DFT results

| Formula | Case | Theory | Nearest-neighbor Si-Ir distance (shortest) [angstrom] | Q_Bader of solute Si [e] | Segregation-induced normal expansion of the grain boundary, relative to the undecorated boundary [angstrom] |
|---|---|---|---|---|---|
| silicon-containing Σ = 5 (001) twist boundary in face-centred cubic Ir | substitutional at Ir site, 2.71 solute atoms/nm² | DFT-r2SCAN | 2.34 | 1.30 | -0.07 |